Calculated properties

- BeHfO3 (R-3c), (11-23) surface: DFT (r2SCAN) surface energy 1.44 J/m^2
- sulvanite-type Cu3TaS4 (P-43m), (310) surface: DFT (r2SCAN) (remark: may be polar) surface energy 0.69 J/m^2